Calculated properties

[PBE] zinc-blende AlAs in F-43m: calculated E_g = 1.50 eV [observed: band gap 2.17 eV (300 K)]
[PBEsol] AgCu2Sn in P-6m2, (11-20) surface, 6.1 Å film (remark: doubtful: the cells may differ in a second way, such as a distortion that only some of them made, so their differences needn't come from the stated change): vacuum work function = 4.43 eV